Calculated properties

rev-vdW-DF2 predicts that a parallel bilayer of Sb2Te3 sliding from AbCaB CaBcA to AbCaB AbCaB stacking (site order: bottom to top, uppercase = anion) (remark: not checked against measurements; sensitive to the choice of valence shells) has an interlayer binding energy (in AbCaB CaBcA stacking) of 23.47 meV/Å², a sliding barrier (out of AbCaB CaBcA stacking) of 63.77 meV per unit cell, a sliding barrier per area (out of AbCaB CaBcA stacking) of 4.028 meV/Å², a sliding barrier (out of AbCaB AbCaB stacking) of 13.93 meV per unit cell and a peak interlayer shear stress (out of AbCaB CaBcA stacking) of 735 MPa.